DFT results

- gaseous CoCp(CO)(NH3), name: ammine(carbonyl)(cyclopentadienyl)cobalt: ωB97M-V//ωB97X-D3(BJ) (remark: a ground state's spin is unsure) Co(3d) character of the hole left by vertical ionisation 44 %, C(2p) character of the hole left by vertical ionisation 41 %, N(2p) character of the hole left by vertical ionisation 5 %, RMS radius of the vertically ionized orbital 1.8 angstrom
- gaseous CoH2F, name: fluorodihydridocobalt: ωB97M-V//ωB97X-D3(BJ) (remark: a ground state's spin is unsure; a species has a lower, rearranged form; spin-contaminated) Co(3d) character of the hole left by vertical ionisation 92 %, F(2p) character of the hole left by vertical ionisation 7 %, RMS radius of the vertically ionized orbital 0.8 angstrom